DFT results

Calculations on RuSeS in No. 198 with r2SCAN meta-GGA (remark: signs depend on the cell's orientation) yield a bare electronic contribution to r41 of 0.19 pm/V.